Calculated properties

HCl-mediated Y–O bond scission in the Y2O3 model cluster Y(OH)2(H2O)-OY(OH)2(H2O) in water, with 3 extra waters treated explicitly, 1 mol L⁻¹ preassembled etchant, metal first coordinates the incoming group / ωB97M-V/C-PCM//B3LYP-D4 (remark: this method missed its lab check; the metal has fewer neighbors than in many solids, so may react far more easily than its film; the metal may hold too few waters; ωB97M-V's barriers on metals are below measured ones; forms with a further bridge, which can be much lower, were left out) / Gibbs free energy barrier at 25 °C (largest rise from the reactants or any preceding minimum) 52.0 kJ mol⁻¹ / common logarithm of the transition-state theory (TST) rate per bond per second with 1 molar pre-associated etchant at 25 °C 3.7
gas-phase reaction MoO2Br2 + cyclo[CH2SiH2CH2SiH2] → MoO2(CH2SiH2CH2SiH2Br)Br, second reactant: a molecular model of a carbosilane ring of two Si; surface modeled: a low-k organosilicate / ωB97M-V//ωB97X-D3(BJ) / Eckart κ(T) for the highest transition state at T = 100 °C 1 / Eckart κ(T) for the highest transition state at T = 200 °C 1 / Eckart κ(T) for the highest transition state at T = 300 °C 1 / Eckart κ(T) for the highest transition state at T = 400 °C 1
interstitial C at the asymmetric 61.9° grain boundary (1 -5 5)/(-7 -1 1) (Σ17) in bcc Mo, site ranked 48 of 64 from the most stable by a learned potential, 0.71 solute atoms per nm² / GGA-PBEsol (remark: not checked against measurements) / segregation energy E_seg, referenced to the lowest-energy site in bulk Mo (negative means segregation is favorable) -0.52 eV
SiH2Cl2 adsorbed on Si-terminated TiSi(210) (axes b < c < a) / detailed balance with unit sticking on rev-vdW-DF2 (remark: this method missed its lab check on binding energies) / log10(k_des/s⁻¹) at 200 °C 1.3 / log10(k_des/s⁻¹) at 300 °C 4.0 / log10(k_des/s⁻¹) at 400 °C 5.9
gas-phase reaction GaMe2(OEt) → GaMe2 + OEt / a collision-limit estimate on PBE0-D3(BJ) (remark: not checked against measurements) / log10 of the upper limit to the high-pressure-limit rate constant (s⁻¹) at 200 °C -22.1 / log10 of the upper limit to the high-pressure-limit rate constant (s⁻¹) at 300 °C -14.8 / log10 of the upper limit to the high-pressure-limit rate constant (s⁻¹) at 400 °C -9.7
decomposition of surface-bound CF2O to surface-bound CFO and fluorine adatom on Ir(111) / optB88-vdW//rev-vdW-DF2 (remark: the same calculation in rev-vdW-DF2 missed its lab check) / Ea from the adsorbed reactant 0.06 eV / ETS relative to the gas-phase reactant -0.43 eV
electron-induced heterolytic cleavage GaF3(C2H4) → GaF2(C2H4)⁺ + F⁻ in the gas phase / CCSD(T)//ωB97X-D3(BJ) (remark: not checked against measurements) / thermodynamic threshold (T = 0 K) 9.68 eV
cyclo[CCHCHCHCHCH]* → CHCHCHCHCHC* on the N/Ti-terminated (100) surface of TiN / harmonic transition-state theory on optB88-vdW//rev-vdW-DF2 (remark: the same calculation in rev-vdW-DF2 missed its lab check on barriers) / log10 of the rate constant of the forward reaction in s⁻¹ at 200 °C -11.1 / log10 of the rate constant of the forward reaction in s⁻¹ at 300 °C -7.1 / log10 of the rate constant of the forward reaction in s⁻¹ at 400 °C -4.3 / log10(k_−1/s⁻¹), reverse step, T = 300 °C 10.2